r²SCAN+U run on double perovskite Ba2NiMoO6 in Fm-3m finished: shear modulus = 77 GPa, Young's modulus = 195 GPa
DFT-r2SCAN run on NaMn2SbPo in I4_1md finished: energy of formation = -0.46 eV per atom
DFT-r2SCAN run on BaTa2O6 in Pbam finished: density = 7.93 g/cm³, energy above competing phases = -47 meV/atom, cohesive energy = 7.17 eV/atom [measured: BaTa2O6 (hexagonal, P6/mmm): density = 7.65 g/cm³ (experimental density)]
DFT-r2SCAN run on MnHfF6 in Fm-3m finished: energy of formation = -3.63 eV per atom
r²SCAN+rVV10 run on KCrO2F3 in Pmm2 finished: net moment = 0.00 μB per atom
DFT-PBE run on U4Rh2C3 in P4/mmm finished: energy of formation = -0.26 eV per atom
r²SCAN+D4 run on Si5N2S3Cl10 in P1 finished: density = 1.98 g/cm³, energy above competing phases = 72 meV/atom
PBEsol, fully quasi-harmonic run on Th3NbInSn4 in Cmcm finished: mean linear thermal expansion at 300 K in the full quasi-harmonic approximation by PBEsol = 9.9 10⁻⁶/K